With r2SCAN meta-GGA, we obtain for NbMnFeSn [F-43m] an absorption cross section per particle volume (C_abs/V) for a small sphere immersed in water, 400 to 700 nm of 12 μm²/μm³ and an absorption cross section per particle volume (C_abs/V) for a small sphere immersed in water, 700 to 1350 nm of 4.2 μm²/μm³.
Calculations on ReOF3 [P42/mnm] with r2SCAN+rVV10 yield an absorption cross section per particle volume (C_abs/V) for a small sphere immersed in water, 400 to 700 nm of 17 μm²/μm³ and an absorption cross section per particle volume (C_abs/V) for a small sphere immersed in water, 700 to 1350 nm of 6.8 μm²/μm³.
Calculations on orthorhombic Nb₂C (diniobium carbide) [Pnnm] with r2SCAN meta-GGA yield an absorption cross section per particle volume (C_abs/V) for a small sphere immersed in water, 400 to 700 nm of 12 μm²/μm³ and an absorption cross section per particle volume (C_abs/V) for a small sphere immersed in water, 700 to 1350 nm of 4.7 μm²/μm³.
Calculations on monoclinic Ga₂Pd₄Ca₃ [C2/m] with r2SCAN meta-GGA yield an absorption cross section per particle volume (C_abs/V) for a small sphere immersed in water, 400 to 700 nm of 31 μm²/μm³ and an absorption cross section per particle volume (C_abs/V) for a small sphere immersed in water, 700 to 1350 nm of 5.4 μm²/μm³.
Calculations on Ag5PdTe6 [C2/m] with r2SCAN+rVV10 yield an absorption cross section per particle volume (C_abs/V) for a small sphere immersed in water, 400 to 700 nm of 35 μm²/μm³ and an absorption cross section per particle volume (C_abs/V) for a small sphere immersed in water, 700 to 1350 nm of 3.4 μm²/μm³.
With r2SCAN meta-GGA, we obtain for tetragonal Ag₄Mg₅Sc [P4/mmm] an absorption cross section per particle volume (C_abs/V) for a small sphere immersed in water, 400 to 700 nm of 15 μm²/μm³ and an absorption cross section per particle volume (C_abs/V) for a small sphere immersed in water, 700 to 1350 nm of 3.4 μm²/μm³.
Calculations on tetragonal ZnPt₁₄Mo [P4/mmm] with r2SCAN meta-GGA yield an absorption cross section per particle volume (C_abs/V) for a small sphere immersed in water, 400 to 700 nm of 9.9 μm²/μm³ and an absorption cross section per particle volume (C_abs/V) for a small sphere immersed in water, 700 to 1350 nm of 2.0 μm²/μm³.
Calculations on cubic FeMnVSi [F4̄3m] with r2SCAN meta-GGA yield an absorption cross section per particle volume (C_abs/V) for a small sphere immersed in water, 400 to 700 nm of 4.8 μm²/μm³ and an absorption cross section per particle volume (C_abs/V) for a small sphere immersed in water, 700 to 1350 nm of 0.70 μm²/μm³.
With r2SCAN+rVV10, we obtain for monoclinic Sn₂Ba₂Sb₂P [C2/m] an absorption cross section per particle volume (C_abs/V) for a small sphere immersed in water, 400 to 700 nm of 10 μm²/μm³ and an absorption cross section per particle volume (C_abs/V) for a small sphere immersed in water, 700 to 1350 nm of 4.3 μm²/μm³.
Calculations on RhZn2Al [I4/mmm] with r2SCAN meta-GGA yield an absorption cross section per particle volume (C_abs/V) for a small sphere immersed in water, 400 to 700 nm of 14 μm²/μm³ and an absorption cross section per particle volume (C_abs/V) for a small sphere immersed in water, 700 to 1350 nm of 7.4 μm²/μm³.
With r2SCAN meta-GGA, we obtain for tetragonal MnNbSi [P4/nmm] an absorption cross section per particle volume (C_abs/V) for a small sphere immersed in water, 400 to 700 nm of 12 μm²/μm³ and an absorption cross section per particle volume (C_abs/V) for a small sphere immersed in water, 700 to 1350 nm of 4.8 μm²/μm³.
Calculations on tetragonal NiLaAs₂ [P4/nmm] with r2SCAN meta-GGA yield an absorption cross section per particle volume (C_abs/V) for a small sphere immersed in water, 400 to 700 nm of 21 μm²/μm³ and an absorption cross section per particle volume (C_abs/V) for a small sphere immersed in water, 700 to 1350 nm of 6.1 μm²/μm³.
Calculations on monoclinic Al₂Au₅Cu₅ [C2/m] with r2SCAN meta-GGA yield an absorption cross section per particle volume (C_abs/V) for a small sphere immersed in water, 400 to 700 nm of 25 μm²/μm³ and an absorption cross section per particle volume (C_abs/V) for a small sphere immersed in water, 700 to 1350 nm of 1.5 μm²/μm³.
With r2SCAN meta-GGA, we obtain for Sr3Ca12Mg [P4/mmm] an absorption cross section per particle volume (C_abs/V) for a small sphere immersed in water, 400 to 700 nm of 80 μm²/μm³ and an absorption cross section per particle volume (C_abs/V) for a small sphere immersed in water, 700 to 1350 nm of 6.1 μm²/μm³.
With r2SCAN meta-GGA, we obtain for orthorhombic ZnCu₃Ba₂ [Fmmm] an absorption cross section per particle volume (C_abs/V) for a small sphere immersed in water, 400 to 700 nm of 27 μm²/μm³ and an absorption cross section per particle volume (C_abs/V) for a small sphere immersed in water, 700 to 1350 nm of 6.7 μm²/μm³.
Calculations on orthorhombic IrCaSi₂ [Cmcm] with r2SCAN meta-GGA yield an absorption cross section per particle volume (C_abs/V) for a small sphere immersed in water, 400 to 700 nm of 22 μm²/μm³ and an absorption cross section per particle volume (C_abs/V) for a small sphere immersed in water, 700 to 1350 nm of 7.5 μm²/μm³.
Calculations on Ca2Pt2Cd [Immm] with r2SCAN meta-GGA yield an absorption cross section per particle volume (C_abs/V) for a small sphere immersed in water, 400 to 700 nm of 21 μm²/μm³ and an absorption cross section per particle volume (C_abs/V) for a small sphere immersed in water, 700 to 1350 nm of 10 μm²/μm³.
With r2SCAN meta-GGA, we obtain for tetragonal ZnAu₆Cu [P4/mmm] an absorption cross section per particle volume (C_abs/V) for a small sphere immersed in water, 400 to 700 nm of 28 μm²/μm³ and an absorption cross section per particle volume (C_abs/V) for a small sphere immersed in water, 700 to 1350 nm of 1.4 μm²/μm³.
Calculations on Ca2YAg9 [R-3m] with r2SCAN meta-GGA yield an absorption cross section per particle volume (C_abs/V) for a small sphere immersed in water, 400 to 700 nm of 48 μm²/μm³ and an absorption cross section per particle volume (C_abs/V) for a small sphere immersed in water, 700 to 1350 nm of 2.8 μm²/μm³.
With r2SCAN meta-GGA, we obtain for Sc2Ru2In [Immm] an absorption cross section per particle volume (C_abs/V) for a small sphere immersed in water, 400 to 700 nm of 14 μm²/μm³ and an absorption cross section per particle volume (C_abs/V) for a small sphere immersed in water, 700 to 1350 nm of 4.3 μm²/μm³.
Calculations on ZrCu2Zn [F-43m] with r2SCAN meta-GGA yield an absorption cross section per particle volume (C_abs/V) for a small sphere immersed in water, 400 to 700 nm of 16 μm²/μm³ and an absorption cross section per particle volume (C_abs/V) for a small sphere immersed in water, 700 to 1350 nm of 6.4 μm²/μm³.
With r2SCAN meta-GGA, we obtain for hexagonal GaMg₁₄Y [P6̄m2] an absorption cross section per particle volume (C_abs/V) for a small sphere immersed in water, 400 to 700 nm of 9.4 μm²/μm³ and an absorption cross section per particle volume (C_abs/V) for a small sphere immersed in water, 700 to 1350 nm of 1.9 μm²/μm³.
With r2SCAN meta-GGA, we obtain for LaHfGe3 [P63/mmc] an absorption cross section per particle volume (C_abs/V) for a small sphere immersed in water, 400 to 700 nm of 12 μm²/μm³ and an absorption cross section per particle volume (C_abs/V) for a small sphere immersed in water, 700 to 1350 nm of 4.3 μm²/μm³.
With r2SCAN meta-GGA, we obtain for monoclinic AuY₂Ge [P2₁/m] an absorption cross section per particle volume (C_abs/V) for a small sphere immersed in water, 400 to 700 nm of 19 μm²/μm³ and an absorption cross section per particle volume (C_abs/V) for a small sphere immersed in water, 700 to 1350 nm of 6.9 μm²/μm³.